DFT results

Crystal & Space group & System & Theory & Remark & Result \\
\hline
GeSi$_9$ & R3m, No. 160 & +3% biaxial strain in the (0001) plane & DFT-LDA & doubtful: the gap is so narrow that the bands may be inverted & hole conductivity effective mass (directional harmonic mean) 0.214 m_e \\
Au$_2$Na$_4$SbAs & Amm2, No. 38 & -1.5% biaxial strain in the (100) plane & DFT (PBE) & - & hole conductivity effective mass (directional harmonic mean) 0.273 m_e; strain-induced change in total energy 2.151 meV atom⁻¹; mean biaxial stress (tension positive) -0.845 GPa \\
spinel sodium wolframate & - & - & DFT (r2SCAN) & - & hole conductivity effective mass (directional harmonic mean) 5.055 m_e \\
LiNbO3-type manganese metatitanate & - & - & DFT (r2SCAN) & doubtful & hole conductivity effective mass (directional harmonic mean) 4.465 m_e \\
AlBiO$_3$ & I4/mcm, No. 140 & - & DFT (PBE) & - & hole conductivity effective mass (directional harmonic mean) 1.484 m_e \\
PbSrTi2O6 & P4/mmm & - & mBJ & - & hole conductivity effective mass (directional harmonic mean) 0.586 m_e \\
Al$_2$YLaO$_6$ & I$\bar{4}$2m, No. 121 & -1.5% biaxial strain in the (001) plane, other dimensions held & DFT (r2SCAN) & doubtful & hole conductivity effective mass (directional harmonic mean) 1.113 m_e \\
K2TaNbO6 & P4/mmm & +1.5% shear strain between [110] and [001] & DFT (PBE) & doubtful & hole conductivity effective mass (directional harmonic mean) 1.468 m_e \\
YScO$_3$ & C2/m, No. 12 & - & DFT (PBEsol) & doubtful & hole conductivity effective mass (directional harmonic mean) 1.276 m_e \\
BaSrTi2O6 & Amm2 & on the lattice of BaSrHf2O6 & DFT (PBEsol) & - & hole conductivity effective mass (directional harmonic mean) 1.388 m_e \\
cubic trilithium bismuthide & - & - & revPBE & - & hole conductivity effective mass (directional harmonic mean) 0.222 m_e \\
SnSi$_3$C$_4$ & P$\bar{4}$3m, No. 215 & - & GFN1-xTB (tight binding) & doubtful & hole conductivity effective mass (directional harmonic mean) 1.005 m_e \\
KAs$_4$O$_6$I & P6/mmm, No. 191 & +0.5% biaxial strain in the (0001) plane & SCAN & - & hole conductivity effective mass (directional harmonic mean) 1.113 m_e \\
Al$_3$InAs$_4$ & P$\bar{4}$3m, No. 215 & - & DFT (PBEsol) & - & hole conductivity effective mass (directional harmonic mean) 0.183 m_e \\
ZrHfSe$_4$ & P2$_1$/m, No. 11 & -1% uniaxial strain along [100] & GLLB-SC & doubtful & hole conductivity effective mass (directional harmonic mean) 0.530 m_e \\
BaTeF$_6$ & Fdd2, No. 43 & -2% uniaxial strain along [010] & optB88-vdW & doubtful & hole conductivity effective mass (directional harmonic mean) 5.611 m_e \\